First-principles data

| formula | symmetry | method | shear modulus (Hill average) [GPa] | Young's modulus (Hill average) [GPa] | Poisson's ratio (Hill average) | longitudinal speed of sound in a polycrystal [km/s] | transverse speed of sound in a polycrystal [km/s] | elastic Debye temperature [K] |
|---|---|---|---|---|---|---|---|---|
| PtRh₂Ga | Cmmm | PET-MAD-S 1.6 (machine-learned potential) | 97.67 | 256.6 | 0.313 | 5.092 | 2.655 | 366.1 |